Relaxed structures from a DFT study of Ru on Ga's site in Ga3AlP4 (P-43m)

They can include metastable forms and reference structures, such as a clean host or a free molecule. Learned potentials proposed many of the starting structures, and made any amorphous part.

A periodic cell (Al6Ga17P24Ru, charge -1), relaxed in r2SCAN:
48
Lattice="-5.4595 -5.4595 5.4595 -5.4595 5.4595 5.4595 -5.4595 0 -10.9189" pbc="T T T"
P -6.81 -1.306 -9.543
Ga -8.185 0.059 -8.155
P -9.542 -1.356 -6.833
P -9.562 4.105 -6.803
P -6.912 1.484 -6.737
Al -10.889 -5.395 -5.456
Ga -8.106 -2.729 -5.548
Al -5.486 0.063 -5.462
Al -10.916 -0.055 -5.41
Ga -8.273 2.731 -5.369
P -9.468 -3.971 -4.175
P -6.813 -1.356 -4.117
P -12.15 -1.5 -3.982
P -9.597 1.35 -4.046
Ru -10.918 -2.972 -2.726
Ga -13.592 -0.069 -2.746
Ga -8.237 -0.068 -2.718
Ga -2.728 0.003 -2.73
Ga -5.464 2.731 -2.723
Ga -10.919 2.752 -2.728
P -9.679 -1.497 -1.48
P -6.81 -4.085 -1.355
P -4.094 -1.364 -1.362
P -12.24 1.349 -1.411
P -6.854 1.355 -1.38
P -9.565 4.154 -1.376
Ga -8.226 -2.713 -0.04
Al -10.916 -0.056 -0.05
Al -5.47 0.014 -0.005
Ga -8.202 2.754 -0.023
P -6.838 -1.362 1.345
P -9.555 1.35 1.332
P -9.545 -4.082 1.372
P -12.294 -1.355 1.376
P -4.101 1.374 1.356
P -6.82 4.094 1.364
Ga -5.45 -2.728 2.722
Ga -8.187 0.009 2.729
Ga -13.647 0.062 2.697
Ga -10.917 2.727 2.711
Ga -5.455 2.726 2.748
P -6.83 -4.082 4.087
P -9.538 -1.362 4.113
P -6.817 1.349 4.127
Ga -8.147 -2.711 5.497
Al -10.904 0.014 5.467
Ga -8.171 2.753 5.481
P -9.519 1.356 6.84

A periodic cell (Al6Ga17P24Ru, charge -1, atomic moments summing to 1.4 μB), relaxed in r2SCAN:
48
Lattice="-5.4595 -5.4595 5.4595 -5.4595 5.4595 5.4595 -5.4595 0 -10.9189" pbc="T T T"
P -6.816 -1.336 -9.542
Ga -8.173 0.049 -8.163
P -9.526 -1.36 -6.82
P -6.825 1.459 -6.823
P -9.57 4.101 -6.804
Ga -8.148 -2.751 -5.486
Al -5.468 0.049 -5.48
Al -10.907 -5.41 -5.44
Al -10.928 -0.05 -5.435
Ga -8.227 2.708 -5.434
P -9.551 -4.001 -4.096
P -6.806 -1.359 -4.117
P -9.574 1.331 -4.07
Ru -10.915 -2.731 -2.727
Ga -13.628 -0.054 -2.748
Ga -8.204 -0.055 -2.714
Ga -2.729 -0.004 -2.73
Ga -10.918 2.726 -2.729
Ga -5.478 2.731 -2.748
P -6.811 -4.088 -1.358
P -9.552 -1.459 -1.358
P -4.091 -1.367 -1.357
P -12.26 1.332 -1.389
P -6.834 1.357 -1.375
P -9.558 4.123 -1.377
Ga -8.156 -2.721 0.028
Al -10.905 -0.046 -0.022
Al -5.462 0.006 0.004
Ga -8.197 2.739 -0.02
P -9.551 1.36 1.348
P -9.543 -4.09 1.37
P -12.307 -1.361 1.359
P -6.799 -1.358 1.391
P -4.102 1.37 1.359
P -6.824 4.091 1.36
Ga -5.437 -2.729 2.747
Ga -13.659 0.049 2.704
Ga -8.187 0.008 2.73
Ga -10.913 2.731 2.72
Ga -5.46 2.729 2.739
P -6.832 -4.09 4.088
P -9.576 -1.358 4.07
P -6.821 1.357 4.113
Ga -8.216 -2.722 5.431
Al -10.913 0.006 5.458
Ga -8.176 2.739 5.478
P -6.822 -1.465 6.822
P -9.54 1.358 6.833

A periodic cell (Al6Ga17P24Ru, charge +1), relaxed in r2SCAN:
48
Lattice="-5.4595 -5.4595 5.4595 -5.4595 5.4595 5.4595 -5.4595 0 -10.9189" pbc="T T T"
P -6.79 1.408 -6.862
Ga -8.182 -2.691 -5.468
Al -10.887 0.008 -5.464
Al -5.419 0.009 -5.464
Ga -8.192 2.767 -5.451
P -6.813 -1.351 -4.108
P -9.542 1.372 -4.1
P -9.594 -4.041 -4.048
P -12.236 -1.407 -4.05
Ga -8.175 0.007 -2.76
Ru -10.922 -2.724 -2.723
Ga -13.655 0.005 -2.701
Ga -2.727 -0.014 -2.731
Ga -10.917 2.735 -2.729
Ga -5.457 2.723 -2.723
P -9.598 -1.406 -1.409
P -4.092 -1.372 -1.365
P -12.292 1.373 -1.357
P -6.831 1.354 -1.366
P -9.547 4.086 -1.362
P -15.023 -1.351 -1.349
Ga -8.178 -2.755 0.002
Al -10.946 0.008 0.005
Al -5.46 -0.008 -0.007
Al -0.036 0.011 0.006
Ga -8.183 2.719 0.004
P -9.544 -4.09 1.372
P -12.287 -1.353 1.377
P -6.829 -1.367 1.356
P -9.544 1.349 1.358
P -4.103 1.364 1.363
P -6.82 4.086 1.365
Ga -5.456 -2.738 2.72
Ga -8.186 -0.014 2.729
Ga -2.725 0.002 2.699
Ga -10.908 2.726 2.719
Ga -5.464 2.725 2.739
Ga -13.649 0.006 2.761
P -6.829 -4.09 4.086
P -9.546 -1.366 4.102
P -4.089 -1.354 4.085
P -6.827 1.348 4.102
P -12.268 1.366 4.096
Ga -8.194 -2.754 5.455
Al -10.914 -0.007 5.466
Ga -8.191 2.718 5.454
P -9.541 1.354 6.824
P -6.826 4.085 6.821

A periodic cell (Al6Ga17P24Ru, charge +3, atomic moments summing to 1.4 μB), relaxed in r2SCAN:
48
Lattice="-5.4595 -5.4595 5.4595 -5.4595 5.4595 5.4595 -5.4595 0 -10.9189" pbc="T T T"
P -6.77 1.43 -6.883
Ga -8.153 -2.666 -5.497
Al -10.88 0.014 -5.475
Al -5.396 -0.012 -5.446
Ga -8.215 2.792 -5.427
P -6.81 -1.354 -4.105
P -9.544 1.362 -4.101
P -12.281 4.079 -4.096
P -9.612 -4.02 -4.024
P -12.246 -1.404 -4.033
Ga -8.146 0.028 -2.777
Ru -10.921 -2.713 -2.723
Ga -13.69 0.028 -2.684
Ga -2.725 -0.024 -2.73
Ga -10.913 2.732 -2.733
Ga -5.457 2.719 -2.712
P -6.805 -4.078 -1.374
P -9.591 -1.4 -1.417
P -4.088 -1.371 -1.367
P -12.29 1.367 -1.359
P -6.822 1.354 -1.354
P -9.551 4.078 -1.362
Ga -8.151 -2.773 0.027
Al -10.954 0.015 0.017
Al -5.452 -0.013 -0.007
Al -0.059 -0.005 -0.013
Ga -8.178 2.711 0.011
P -9.551 -4.081 1.374
P -12.279 -1.354 1.379
P -6.822 -1.357 1.356
P -9.534 1.344 1.357
P -4.103 1.38 1.376
P -6.825 4.086 1.366
Ga -5.454 -2.737 2.708
Ga -8.188 -0.021 2.73
Ga -2.751 -0.029 2.665
Ga -10.889 2.721 2.714
Ga -5.483 2.72 2.743
Ga -13.621 -0.025 2.796
P -6.823 -4.077 4.081
P -9.553 -1.358 4.101
P -4.096 -1.356 4.086
P -6.838 1.344 4.104
P -4.111 4.107 4.109
Ga -8.222 -2.772 5.425
Ga -8.197 2.712 5.447
Al -10.925 -0.013 5.463
P -9.552 1.355 6.813

A periodic cell (Al6Ga17P24Ru, charge -3, atomic moments summing to 1.3 μB), relaxed in r2SCAN:
48
Lattice="-5.4595 -5.4595 5.4595 -5.4595 5.4595 5.4595 -5.4595 0 -10.9189" pbc="T T T"
P -6.816 -1.325 -9.533
Ga -8.189 0.029 -8.117
P -9.564 -1.383 -6.799
P -6.859 1.412 -6.795
P -9.552 4.095 -6.818
Ga -8.159 -2.78 -5.473
Al -5.503 0.042 -5.48
Al -10.872 -5.416 -5.435
Al -10.95 -0.052 -5.4
Ga -8.215 2.678 -5.447
P -9.514 -4.044 -4.122
P -6.822 -1.365 -4.1
P -9.577 1.343 -4.062
P -12.186 -1.465 -4.011
Ru -10.918 -2.897 -2.729
Ga -5.471 -2.728 -2.735
Ga -8.233 -0.058 -2.679
Ga -2.73 0.018 -2.729
Ga -10.917 2.716 -2.73
P -9.643 -1.465 -1.454
P -6.829 -4.088 -1.363
P -4.098 -1.354 -1.358
P -12.255 1.343 -1.398
P -6.82 1.385 -1.373
P -9.56 4.134 -1.384
Al -10.88 -0.053 -0.061
Ga -8.225 -2.668 -0.048
Al -5.461 0.03 0.01
Ga -8.201 2.76 -0.024
P -12.27 -1.383 1.339
P -9.559 1.375 1.348
P -9.541 -4.088 1.35
P -6.823 -1.347 1.371
P -4.085 1.373 1.366
P -6.82 4.106 1.361
Ga -10.908 -2.721 2.712
Ga -5.466 -2.723 2.747
Ga -13.645 0.03 2.659
Ga -8.188 0.035 2.73
Ga -5.445 2.733 2.736
P -6.834 -4.089 4.109
P -9.553 -1.346 4.092
P -6.815 1.376 4.111
Ga -8.148 -2.667 5.505
Al -10.915 0.029 5.453
Ga -8.174 2.76 5.484
P -9.553 1.383 6.833
Ga -8.137 -0.059 8.136

A periodic cell (Al6Ga17P24Ru, charge -2, atomic moments summing to 2 μB), relaxed in r2SCAN:
48
Lattice="-5.4595 -5.4595 5.4595 -5.4595 5.4595 5.4595 -5.4595 0 -10.9189" pbc="T T T"
P -6.823 -1.358 -9.548
Ga -8.176 0.004 -8.137
P -9.562 -1.378 -6.801
P -6.797 1.381 -6.846
P -9.546 4.09 -6.825
Al -5.487 0.01 -5.474
Ga -8.171 2.682 -5.483
Ga -8.202 -2.776 -5.437
Al -10.938 -0.02 -5.429
P -9.576 -4.077 -4.072
P -12.254 -1.392 -4.068
P -6.827 -1.371 -4.093
P -9.555 1.357 -4.087
Ru -10.917 -2.738 -2.729
Ga -5.471 -2.729 -2.727
Ga -8.207 -0.023 -2.702
Ga -2.729 0.008 -2.729
Ga -10.917 2.717 -2.73
P -6.833 -4.096 -1.366
P -9.58 -1.393 -1.392
P -4.098 -1.359 -1.36
P -12.277 1.357 -1.373
P -6.809 1.377 -1.37
P -9.552 4.102 -1.369
Ga -8.203 -2.688 -0.024
Al -16.347 0.011 0.017
Al -10.895 -0.02 -0.029
Al -5.455 0.016 0.012
Ga -8.19 2.736 -0.01
P -12.274 -1.379 1.343
P -9.543 -4.095 1.352
P -6.816 -1.356 1.378
P -9.556 1.374 1.366
P -4.08 1.363 1.369
P -6.818 4.1 1.361
Ga -10.91 -2.725 2.708
Ga -13.658 0.005 2.678
Ga -8.187 0.017 2.73
Ga -5.443 2.732 2.727
Ga -5.464 -2.727 2.75
P -6.832 -4.096 4.108
P -9.558 -1.356 4.083
P -6.816 1.375 4.094
Al -10.92 0.015 5.45
Ga -8.17 -2.688 5.483
Ga -8.183 2.736 5.468
P -9.564 1.377 6.827
Ga -8.166 -0.022 8.159

A periodic cell (Al6Ga17P24Ru, atomic moments summing to 0.7 μB), relaxed in r2SCAN:
48
Lattice="-5.4595 -5.4595 5.4595 -5.4595 5.4595 5.4595 -5.4595 0 -10.9189" pbc="T T T"
P -6.82 -1.341 -9.549
Ga -8.187 0.032 -8.187
P -6.858 1.442 -6.796
P -9.563 4.103 -6.807
Al -10.919 -5.426 -5.453
Ga -8.147 -2.711 -5.505
Al -5.457 0.033 -5.466
Al -10.904 -0.021 -5.438
Ga -8.228 2.748 -5.414
P -9.517 -4.019 -4.12
P -6.813 -1.356 -4.111
P -9.569 1.364 -4.076
P -12.209 -1.437 -4.017
Ru -10.917 -2.827 -2.73
Ga -13.631 -0.023 -2.719
Ga -8.203 -0.024 -2.743
Ga -2.728 -0.003 -2.731
Ga -10.917 2.743 -2.729
Ga -5.458 2.725 -2.725
P -9.629 -1.437 -1.439
P -4.091 -1.368 -1.365
P -12.265 1.365 -1.382
P -6.84 1.355 -1.374
P -9.553 4.119 -1.368
Ga -8.2 -2.737 -0.02
Al -10.93 -0.021 -0.02
Al -5.464 0.002 -0.008
Ga -8.191 2.733 -0.008
P -6.831 -1.367 1.349
P -9.548 1.349 1.349
P -9.547 -4.09 1.367
P -12.286 -1.356 1.375
P -4.104 1.367 1.359
P -6.822 4.09 1.367
Ga -5.455 -2.734 2.724
Ga -13.642 0.031 2.729
Ga -8.187 -0.009 2.729
Ga -10.911 2.726 2.717
Ga -5.46 2.724 2.742
P -6.828 -4.089 4.091
P -9.544 -1.366 4.11
P -4.088 -1.355 4.086
P -6.824 1.347 4.111
P -12.267 1.369 4.1
Ga -8.172 -2.736 5.478
Al -10.911 0.002 5.469
Ga -8.182 2.734 5.466
P -9.534 1.356 6.832

A periodic cell (Al6Ga17P24Ru, charge +2, atomic moments summing to 0.8 μB), relaxed in r2SCAN with forces of up to 0.11 eV/Å left:
48
Lattice="-5.4595 -5.4595 5.4595 -5.4595 5.4595 5.4595 -5.4595 0 -10.9189" pbc="T T T"
P -6.765 1.4 -6.871
Ga -8.164 -2.686 -5.475
Al -10.886 0.012 -5.478
Al -5.404 0 -5.455
Ga -8.207 2.776 -5.445
P -6.805 -1.358 -4.109
P -9.545 1.359 -4.101
P -9.624 -4.047 -4.035
P -12.229 -1.395 -4.043
Ga -8.152 0.017 -2.775
Ru -10.925 -2.714 -2.721
Ga -13.68 0.015 -2.687
Ga -2.728 -0.015 -2.731
Ga -10.915 2.736 -2.732
Ga -5.455 2.722 -2.714
P -9.604 -1.395 -1.414
P -4.092 -1.367 -1.366
P -12.286 1.363 -1.357
P -6.829 1.354 -1.361
P -9.546 4.086 -1.366
Ga -8.164 -2.768 0.013
Al -10.945 0.013 0.019
Al -5.456 -0.007 -0.007
Al -0.053 0.005 -0.003
Ga -8.176 2.719 0.008
P -9.547 -4.083 1.375
P -12.28 -1.361 1.374
P -6.827 -1.36 1.351
P -9.537 1.351 1.357
P -4.109 1.371 1.369
P -6.82 4.09 1.367
Ga -5.458 -2.738 2.712
Ga -8.186 -0.014 2.73
Ga -2.747 -0.013 2.684
Ga -10.895 2.727 2.718
Ga -5.475 2.725 2.739
Ga -13.627 -0.008 2.775
P -6.827 -4.082 4.083
P -9.548 -1.358 4.107
P -4.095 -1.366 4.091
P -12.261 1.374 4.088
P -6.831 1.35 4.103
P -4.114 4.105 4.112
Ga -8.209 -2.766 5.442
Ga -8.197 2.719 5.449
Al -10.92 -0.007 5.466
P -9.545 1.355 6.819
P -6.827 4.085 6.826

A periodic cell (Al12Ga35P48Ru, charge -1, atomic moments summing to 1.3 μB), relaxed in r2SCAN with forces of up to 0.15 eV/Å left:
96
Lattice="5.4595 10.9189 5.4595 5.4595 5.4595 -10.9189 -5.4595 10.9189 -5.4595" pbc="T T T"
P 1.324 17.71 -14.987
Ga 0.002 13.655 -13.65
P 1.375 15.014 -12.29
P 4.084 17.739 -12.283
P 4.075 23.179 -12.284
Ga 2.74 8.212 -10.919
Al 5.434 10.89 -10.898
Ga 2.724 13.641 -10.923
Al 0.01 16.396 -10.94
Al 5.45 16.374 -10.923
Ga 2.72 19.119 -10.919
Al 5.456 21.831 -10.917
P 1.35 12.287 -9.557
P 6.812 12.268 -9.551
P -1.365 15.026 -9.564
P 4.09 15.009 -9.554
P 4.091 9.519 -9.524
P 1.368 17.739 -9.549
P 4.097 20.475 -9.548
Ga 2.78 5.501 -8.179
Ga 0.008 8.183 -8.191
Ru 5.494 8.207 -8.227
Ga 2.736 10.91 -8.216
Ga 8.139 10.87 -8.161
Ga -0.013 13.647 -8.196
Ga 5.456 13.638 -8.185
Ga 2.727 16.375 -8.184
Ga 8.192 16.38 -8.184
Ga 5.457 19.109 -8.19
Ga 2.728 21.839 -8.189
P 4.203 6.902 -6.88
P 6.757 9.495 -6.797
P 1.374 9.553 -6.836
P -1.371 12.276 -6.821
P 4.093 12.274 -6.825
P 1.359 15.006 -6.824
P 6.825 15.01 -6.825
P 4.1 17.736 -6.819
P 1.362 20.469 -6.825
P 6.817 20.476 -6.838
P 4.096 23.203 -6.826
Ga 2.733 2.732 -5.461
Al 0.009 5.457 -5.458
Ga 2.767 8.179 -5.493
Al 0.005 10.902 -5.469
Al 5.463 10.911 -5.455
Ga 2.732 13.637 -5.463
Ga 8.191 13.644 -5.453
Al -0.018 16.353 -5.453
Al 5.471 16.376 -5.45
Ga 2.727 19.099 -5.458
Al 5.46 21.834 -5.465
Ga -2.764 13.613 -5.437
P 1.384 6.819 -4.105
P -1.351 9.539 -4.102
P 4.093 9.555 -4.089
P 1.362 12.278 -4.099
P 6.819 12.29 -4.089
P -1.388 14.998 -4.086
P 4.095 15.011 -4.096
P 9.557 15.015 -4.102
P 1.354 17.726 -4.104
P 6.836 17.747 -4.1
P 4.095 20.468 -4.1
Ga -2.731 10.919 -2.756
Ga 2.724 5.445 -2.725
Ga -2.73 5.461 -2.731
Ga 0.012 8.176 -2.74
Ga 5.454 8.179 -2.729
Ga 2.73 10.913 -2.728
Ga -0.008 13.637 -2.729
Ga 5.471 13.659 -2.722
Ga 2.73 16.374 -2.729
Ga -0.011 19.083 -2.733
Ga 2.729 21.829 -2.732
P 1.356 4.087 -1.357
P -1.357 6.815 -1.363
P 4.09 6.813 -1.358
P 1.362 9.548 -1.362
P 4.101 12.284 -1.363
P 1.362 15.009 -1.367
P 6.845 15.035 -1.368
P 4.098 17.737 -1.365
P 1.359 20.452 -1.384
Ga 2.721 8.173 0.009
Al 5.459 10.91 0.002
Ga 2.73 13.644 0.001
Ga 2.732 19.105 -0.003
Al 0.015 21.827 -0.006
P 4.09 9.547 1.366
P 1.36 12.278 1.361
P 6.824 12.282 1.359
P 4.096 15.013 1.362
P 1.362 17.744 1.359
Ga 5.458 13.642 2.732
P 4.098 12.282 4.098

A periodic cell (Al12Ga35P48Ru, charge +1), relaxed in r2SCAN:
96
Lattice="5.4595 10.9189 5.4595 5.4595 5.4595 -10.9189 -5.4595 10.9189 -5.4595" pbc="T T T"
P 1.324 17.8 -14.973
Ga 2.73 16.39 -13.626
P 4.102 12.269 -12.267
P 1.366 15.011 -12.287
P 4.086 23.197 -12.277
Ga 2.735 8.177 -10.913
Al 0.001 10.919 -10.915
Ga 2.736 13.651 -10.913
Al 0.027 16.388 -10.921
Al 5.465 16.384 -10.912
Ga 2.732 19.097 -10.919
P 1.376 12.274 -9.55
P -1.366 15.03 -9.565
P 4.094 15.022 -9.554
P 1.364 17.755 -9.55
P 4.087 20.481 -9.562
P 4.16 9.497 -9.482
Ru 5.467 8.17 -8.178
Ga -2.736 10.924 -8.19
Ga 2.735 10.927 -8.157
Ga 0.002 13.661 -8.185
Ga 5.462 13.664 -8.186
Ga 2.735 16.386 -8.186
Ga 8.184 16.386 -8.192
Ga 5.46 19.11 -8.187
Ga 2.73 21.842 -8.19
Ga 5.458 24.563 -8.189
P 4.132 6.878 -6.865
P 6.773 9.511 -6.883
P 1.354 9.565 -6.827
P -1.378 12.29 -6.816
P 4.098 12.302 -6.821
P 1.365 15.026 -6.824
P 6.826 15.025 -6.822
P 4.093 17.754 -6.821
P 1.367 20.482 -6.827
P 6.835 20.481 -6.813
P 4.096 23.205 -6.821
Ga 2.731 2.732 -5.46
Ga -2.733 8.191 -5.46
Ga 2.725 8.226 -5.458
Al -0.005 10.931 -5.451
Al 5.432 10.918 -5.465
Ga -2.727 13.687 -5.462
Ga 2.727 13.661 -5.456
Ga 8.183 13.651 -5.463
Al 0.005 16.391 -5.456
Al 5.455 16.384 -5.464
Al 10.89 16.388 -5.456
Ga 2.727 19.116 -5.457
P 1.37 6.828 -4.109
P -1.377 9.564 -4.094
P 4.093 9.561 -4.087
P 1.363 12.295 -4.098
P 6.823 12.275 -4.112
P -1.36 15.023 -4.091
P 4.095 15.025 -4.096
P 9.552 15.013 -4.092
P 1.366 17.754 -4.089
P 6.815 17.755 -4.096
P 4.091 20.484 -4.093
Ga 8.186 16.387 -2.754
Ga -2.729 5.463 -2.728
Ga 2.736 5.472 -2.73
Ga 0.004 8.197 -2.726
Ga 5.46 8.196 -2.721
Ga 2.728 10.934 -2.727
Ga 5.457 13.65 -2.74
Ga 0.007 13.657 -2.726
Ga 2.731 16.385 -2.726
Ga -0.007 19.114 -2.728
Ga 5.449 19.115 -2.729
P 1.363 4.103 -1.374
P 4.095 6.832 -1.36
P 1.366 9.566 -1.366
P -1.356 12.292 -1.363
P 4.101 12.29 -1.362
P 1.367 15.023 -1.364
P 6.836 15.023 -1.373
P 4.097 17.749 -1.361
P 1.358 20.49 -1.351
Al 0.034 5.46 0.014
Ga 2.734 8.203 -0.002
Al 5.462 10.921 0
Ga 2.733 13.656 -0.002
Al 0.001 16.377 0.001
Al 5.459 16.378 -0.005
P 1.367 6.843 1.367
P 4.093 9.565 1.369
P 1.366 12.297 1.362
P 6.823 12.29 1.362
P 4.094 15.023 1.365
P 1.363 17.748 1.363
Ga 2.729 5.469 2.708
Ga 5.46 13.654 2.722
P 4.095 12.295 4.09

A periodic cell (Al12Ga35P48Ru, charge -2, atomic moments summing to 2 μB), relaxed in r2SCAN:
96
Lattice="5.4595 10.9189 5.4595 5.4595 5.4595 -10.9189 -5.4595 10.9189 -5.4595" pbc="T T T"
P 1.34 17.767 -14.988
Ga 2.731 10.917 -13.64
Ga 0.002 13.66 -13.647
Ga 2.71 21.807 -13.608
P 1.367 15.027 -12.291
P 4.083 17.738 -12.285
Ga 2.756 8.225 -10.887
Al 0.006 10.913 -10.921
Al 5.432 10.876 -10.891
Ga -2.73 13.646 -10.915
Ga 2.718 13.644 -10.932
Al -0.033 16.392 -10.947
Al 5.445 16.374 -10.93
Ga 2.707 19.145 -10.948
Al 5.455 21.836 -10.915
P 1.36 12.286 -9.56
P 6.821 12.265 -9.554
P 4.089 15.008 -9.557
P 1.359 17.743 -9.576
P 6.813 17.732 -9.556
P 4.128 9.513 -9.518
P -1.367 15.009 -9.548
P 4.098 20.473 -9.55
Ga 0.017 8.178 -8.19
Ru 5.461 8.174 -8.187
Ga -2.719 10.915 -8.186
Ga 2.752 10.886 -8.231
Ga -0.002 13.636 -8.2
Ga 5.457 13.632 -8.191
Ga 2.718 16.384 -8.203
Ga 8.198 16.384 -8.177
Ga 5.46 19.116 -8.188
Ga 2.73 21.839 -8.194
Ga 2.75 5.478 -8.141
P 6.795 9.516 -6.86
P 4.124 6.846 -6.848
P 1.381 9.543 -6.829
P -1.341 12.272 -6.83
P 4.096 12.264 -6.828
P 1.364 15.008 -6.832
P 6.824 15.009 -6.827
P 4.101 17.731 -6.828
P 9.557 17.737 -6.804
P 1.362 20.465 -6.83
P 6.82 20.469 -6.829
P 4.098 23.199 -6.823
Ga 2.746 8.134 -5.482
Ga -2.725 8.186 -5.46
Al 0.012 10.893 -5.475
Al 5.487 10.878 -5.49
Ga 2.734 13.632 -5.472
Al -0.01 16.355 -5.456
Ga 2.734 19.098 -5.464
Al -0.001 5.447 -5.446
Al -5.424 10.936 -5.429
Ga -2.744 13.595 -5.438
Ga 8.202 13.654 -5.447
Al 5.473 16.377 -5.45
P 1.354 6.81 -4.079
P -1.349 9.541 -4.102
P 4.091 9.543 -4.11
P 1.363 12.274 -4.101
P 6.816 12.281 -4.103
P -1.376 15.007 -4.095
P 4.094 15.006 -4.099
P 9.554 15.027 -4.088
P 1.358 17.736 -4.105
P 6.837 17.735 -4.096
P 4.097 20.463 -4.098
Ga -2.746 10.936 -2.778
Ga -0.001 2.719 -2.712
Ga 2.718 5.44 -2.721
Ga -0.007 8.172 -2.731
Ga 5.454 8.176 -2.744
Ga 2.732 10.899 -2.74
Ga -0.014 13.636 -2.733
Ga 5.463 13.638 -2.727
Ga 2.73 16.373 -2.733
Ga 0.006 19.105 -2.723
P 1.367 4.08 -1.351
P -1.357 6.818 -1.357
P 4.095 6.814 -1.361
P 1.36 9.546 -1.366
P 4.09 12.272 -1.367
P 1.361 15.01 -1.369
P 6.807 15.002 -1.358
P -1.357 17.749 -1.362
P 4.098 17.733 -1.364
P 1.369 20.47 -1.373
Ga 2.72 8.172 0.007
Al 5.459 10.909 0
Ga 2.723 13.637 0.001
P 4.093 9.549 1.364
P 6.821 12.276 1.364
P 4.088 15.001 1.368
P 1.363 17.74 1.365

A periodic cell (Al12Ga35P48Ru, atomic moments summing to 0.7 μB), relaxed in r2SCAN with forces of up to 0.11 eV/Å left:
96
Lattice="5.4595 10.9189 5.4595 5.4595 5.4595 -10.9189 -5.4595 10.9189 -5.4595" pbc="T T T"
P 1.291 17.82 -14.93
Ga 0.002 13.657 -13.648
Ga 2.715 16.411 -13.644
P 1.37 15.018 -12.284
P 4.08 23.189 -12.284
Al 5.442 5.494 -10.899
Al -0.001 10.92 -10.921
Ga 2.731 13.648 -10.92
Al 0.026 16.395 -10.916
Al 5.46 16.372 -10.916
Ga 2.757 19.098 -10.887
Al 5.458 21.839 -10.916
P 4.075 9.52 -9.591
P 1.36 12.285 -9.552
P 6.813 12.271 -9.552
P -1.359 15.029 -9.564
P 4.093 15.013 -9.55
P 1.378 17.744 -9.534
P 4.105 20.479 -9.543
Ga 2.764 5.501 -8.191
Ga 0 8.192 -8.19
Ru 5.43 8.268 -8.205
Ga -2.734 10.922 -8.189
Ga 2.73 10.912 -8.193
Ga 8.165 10.884 -8.184
Ga 5.46 13.645 -8.187
Ga -0.007 13.658 -8.182
Ga 2.736 16.374 -8.173
Ga 0.004 19.105 -8.178
Ga 5.458 19.11 -8.19
Ga 2.733 21.841 -8.191
P 4.197 6.887 -6.863
P 6.814 9.45 -6.821
P 1.365 9.558 -6.826
P -1.382 12.289 -6.811
P 4.102 12.271 -6.827
P 1.369 15.009 -6.814
P 6.824 15.016 -6.826
P 4.103 17.745 -6.815
P 1.367 20.48 -6.823
P 6.809 20.485 -6.844
P 4.097 23.209 -6.826
Ga 2.737 2.741 -5.465
Al 0.005 5.466 -5.468
Ga -2.734 8.2 -5.46
Ga 2.756 8.204 -5.472
Al -0.001 10.924 -5.459
Al 5.461 10.888 -5.468
Ga 2.737 13.637 -5.456
Ga 8.189 13.649 -5.461
Al 0 16.378 -5.453
Al 5.466 16.377 -5.452
Ga 2.729 19.109 -5.458
Ga 8.163 19.11 -5.494
Ga -2.756 13.664 -5.447
P 1.379 6.832 -4.114
P -1.377 9.574 -4.1
P 4.097 9.56 -4.078
P 1.364 12.285 -4.093
P 6.823 12.275 -4.109
P -1.366 15.012 -4.094
P 4.096 15.015 -4.093
P 9.551 15.02 -4.096
P 1.36 17.752 -4.089
P 6.826 17.754 -4.098
P 4.092 20.478 -4.094
Ga -2.731 5.467 -2.733
Ga 2.734 5.463 -2.734
Ga 0.001 8.205 -2.745
Ga 2.73 10.926 -2.721
Ga 0 13.649 -2.725
Ga 5.47 13.654 -2.735
Ga 2.729 16.382 -2.729
Ga -0.01 19.112 -2.72
P 1.358 4.102 -1.381
P -1.356 6.83 -1.374
P 4.094 6.823 -1.358
P 1.365 9.552 -1.364
P -1.355 12.285 -1.356
P 4.103 12.293 -1.362
P 1.364 15.02 -1.364
P 6.845 15.037 -1.376
P 4.093 17.752 -1.365
P 1.352 20.497 -1.35
Al -0.007 5.453 -0.011
Ga 2.725 8.181 0.007
Al 5.461 10.92 0.002
Ga 2.73 13.653 0
P 4.092 9.555 1.363
P 1.361 12.287 1.361
P 6.828 12.292 1.356
P 4.095 15.026 1.357
P 1.363 17.752 1.36
Ga 2.727 10.92 2.725
Ga 5.456 13.65 2.718
P 4.088 12.292 4.082

A periodic cell (Al6Ga17P24Ru, charge +1), relaxed in HSE06:
48
Lattice="-5.4595 -5.4595 5.4595 -5.4595 5.4595 5.4595 -5.4595 0 -10.9189" pbc="T T T"
P -6.786 1.42 -6.874
Ga -8.189 -2.691 -5.466
Al -10.89 -0.002 -5.453
Al -5.425 0.018 -5.472
Ga -8.186 2.767 -5.453
P -6.811 -1.348 -4.115
P -9.543 1.373 -4.105
P -9.599 -4.03 -4.035
P -12.229 -1.418 -4.035
Ga -8.181 0.002 -2.765
Ru -10.923 -2.729 -2.723
Ga -13.649 0.002 -2.697
Ga -2.727 -0.004 -2.73
Ga -10.917 2.734 -2.729
Ga -5.46 2.73 -2.713
P -9.605 -1.418 -1.425
P -4.09 -1.371 -1.368
P -6.833 1.346 -1.366
P -12.291 1.375 -1.352
P -9.552 4.087 -1.358
P -15.023 -1.345 -1.341
Ga -8.188 -2.761 -0.007
Al -10.944 -0.003 -0.007
Al -5.457 -0.009 -0.006
Al -0.031 0.02 0.016
Ga -8.182 2.718 0.002
P -6.836 -1.369 1.345
P -9.55 1.341 1.349
P -9.556 -4.087 1.374
P -12.286 -1.347 1.378
P -4.108 1.366 1.368
P -6.823 4.087 1.369
Ga -5.453 -2.732 2.71
Ga -8.187 -0.014 2.728
Ga -2.722 0.005 2.696
Ga -10.905 2.727 2.713
Ga -5.466 2.729 2.746
Ga -13.654 0.008 2.763
P -6.816 -4.087 4.085
P -9.538 -1.368 4.113
P -4.091 -1.35 4.083
P -6.822 1.341 4.108
P -12.265 1.366 4.092
Ga -8.184 -2.76 5.464
Al -10.917 -0.009 5.466
Ga -8.189 2.718 5.455
P -9.539 1.346 6.823
P -6.823 4.086 6.82
